Calculated properties

PBEsol predicts that Cs2RbFeF6 (I4/m, #87) (remark: doubtful) has a hole effective mass (harmonic mean over directions) of 2.747 m_0.

r2SCAN gives Mg2Cd5S7 (R3m, #160) a hole effective mass (harmonic mean over directions) of 0.537 m_0.

r2SCAN predicts that titanium dioxide(B) (C2/m, #12) (+4.5% shear, axes [001] and [010]) (remark: doubtful) has a hole effective mass (harmonic mean over directions) of 3.767 m_0. Measurements on unstrained TiO2 (anatase, I41/amd) find a hole mass of 0.8 m_e (298 K).

mTASK predicts that Al7PAs2Sb4 (R3m, #160) (at a pressure of 4 GPa) has a hole effective mass (harmonic mean over directions) of 0.330 m_0.

r2SCAN+D3(BJ) predicts that C3H3ClN2O3 (P2_1/m, #11) (remark: doubtful) has a hole effective mass (harmonic mean over directions) of 3.503 m_0.

r2SCAN+D3(BJ) gives C11H8BrN3O (P-1, #2) (at a pressure of 1 GPa) (remark: doubtful) a hole effective mass (harmonic mean over directions) of 2.073 m_0.

PBEsol gives BaSrPb2Te4 (P2/m, #10) a hole effective mass (harmonic mean over directions) of 0.317 m_0, a GH of 20.78 GPa, an isotropic Young's modulus in the Voigt–Reuss–Hill (VRH) scheme of 52.87 GPa, a VRH Poisson's ratio of 0.272 and a longitudinal wave speed cL in a polycrystal of 3.179 km/s.

HSE06 predicts that Zr2N2O (I4/mmm, #139) (biaxial ε∥ = +1%, (100) plane) (remark: doubtful) has a hole effective mass (harmonic mean over directions) of 0.725 m_0.

r2SCAN gives AgAlSe2O8 (C2/m, #12) (at a pressure of 6 GPa) (remark: doubtful) a hole effective mass (harmonic mean over directions) of 2.145 m_0.

rev-vdW-DF2 gives SnGeO3 (R-3, #148) (+1% [11-20] uniaxial strain) a hole effective mass (harmonic mean over directions) of 0.600 m_0, a strain energy of 0.680 meV/atom and a uniaxial stress (+ tensile, − compressive) of 1.581 GPa.

LAK gives Rb2TiWN4 (I-4, #82) (biaxial ε∥ = +1%, (001) plane) a hole effective mass (harmonic mean over directions) of 0.719 m_0.

r2SCAN+rVV10 predicts that Cs2NaYbI6 (Fm-3m) (remark: doubtful) has a hole effective mass (harmonic mean over directions) of 0.943 m_0.

SCAN+rVV10 gives silver gallium sulfide (P3m1, #156) (+3% [11-20] uniaxial strain, lateral dimensions fixed) a hole effective mass (harmonic mean over directions) of 0.565 m_0, a strain energy of 4.063 meV/atom and a uniaxial stress (+ tensile, − compressive) of 2.317 GPa.

PBEsol gives Mg2Hg2Zn3S7 (Cm, #8) a hole effective mass (harmonic mean over directions) of 0.403 m_0.

r2SCAN gives YCuS2 (R-3m, #166) a hole effective mass (harmonic mean over directions) of 0.629 m_0.

r2SCAN-L predicts that Cs2KYBr6 (Fm-3m, #225) (biaxial ε∥ = +3.6%, (001) plane) (remark: doubtful) has a hole effective mass (harmonic mean over directions) of 2.273 m_0.

r2SCAN+D3(BJ) gives zinc metasilicate (Pnma, #62) a hole effective mass (harmonic mean over directions) of 1.963 m_0 and a median of the optical transition energies of 12.80 eV.

BEEF-vdW predicts that C2H6N4Se2 (P2_1/c, #14) (at a pressure of 4.5 GPa) has a hole effective mass (harmonic mean over directions) of 1.515 m_0.

r2SCAN predicts that AgSbS (Pnma, #62) has a hole effective mass (harmonic mean over directions) of 0.209 m_0, a GH of 12.16 GPa, an isotropic Young's modulus in the Voigt–Reuss–Hill (VRH) scheme of 33.56 GPa, a VRH Poisson's ratio of 0.380 and a longitudinal wave speed cL in a polycrystal of 3.429 km/s.

r2SCAN predicts that MgMn5Te6 (P3m1, #156) has a hole effective mass (harmonic mean over directions) of 0.336 m_0 and a largest on-site spin moment of 4.483 μB.

r2SCAN predicts that Rb2LaYTe4 (P2/m, #10) has a hole effective mass (harmonic mean over directions) of 0.448 m_0, a GH of 16.74 GPa, an isotropic Young's modulus in the Voigt–Reuss–Hill (VRH) scheme of 41.83 GPa, a VRH Poisson's ratio of 0.249 and a longitudinal wave speed cL in a polycrystal of 3.241 km/s.

PBEsol predicts that Ba2MgB2O6 (R-3m, #166) has a hole effective mass (harmonic mean over directions) of 1.240 m_0.

TASK predicts that C4H12Br6O4Ta2 (P-1) (at 1 GPa) (remark: doubtful) has a hole effective mass (harmonic mean over directions) of 4.327 m_0.

r2SCAN predicts that orthorhombic AgCNS (Pnnm, #58) (+1% [001] uniaxial strain) has a hole effective mass (harmonic mean over directions) of 0.967 m_0, a strain energy of 0.057 meV/atom and a uniaxial stress (+ tensile, − compressive) of 0.111 GPa.